Computed values

According to r²SCAN, BiGa2AlP4 (Pm, #6) has a N(E) within ~0.2 eV of E_F of 0.063 states/eV per atom. According to r²SCAN, TiVO4 (P-421m) (-2% uniaxial strain along [001]) has a N(E) within ~0.4 eV of E_F of 0.343 states/eV per atom, a spin polarisation near the Fermi level of 99.12 % and a maximum spin magnetic moment on a single atom of 0.786 μB. According to rev-vdW-DF2, CuSn3O4 (P4mm, #99) (at p = 3 GPa) has a V/N of 15.5 Å3/atom. At the PBEsol+D3(BJ) level, trigonal elemental selenium (P3221, #154) (uniaxially strained by -0.75% along [11-20]) (remark: doubtful: it relaxed to a cell whose proportions differ from the given one's by over 8%) shows a total energy per atom referenced to zero strain of 0.264 meV atom⁻¹ and a σ (uniaxial, tension positive) of -0.296 GPa. According to PW91, LiMg2 (P63/mmc, #194) (uniaxially strained by +2% along [0001]) has a V/N of 22.2 Å3/atom. At the PET-OMAD-S+D3(BJ) (machine-learned potential) level, 2H-stannic sulfide (P-3m1, #164) (uniaxially strained by +2% along [1-100]) shows a lowest optical phonon frequency at Γ (imaginary shown as negative) of 202.2 cm^-1. According to LDA, ZrVSi (P4/nmm) (+1.5% shear strain between [001] and [100]) has a N(E) within ~0.2 eV of E_F of 0.486 states/eV per atom, a total energy per atom referenced to zero strain of 1.201 meV atom⁻¹ and a tangential stress of 1.645 GPa. According to PET-OMat-S (machine-learned potential), La4NiOS6 (P63mc, #186) (remark: without LO-TO splitting) has a top zone-centre optical mode of 362 cm^-1.